Calculated properties

At the PBEsol level, a (100)-oriented ordered W0.5Mo0.5Si2 surface [No. 12] (11.7 Å film) shows a vacuum work function of 4.50 eV.
At the PBE level, a film with its surfaces parallel to the (0001) planes of TaMo4 (about 14 Å thick ({111} on the underlying cubic axes), with Nb for the outermost Mo) shows a vacuum work function of 3.46 eV.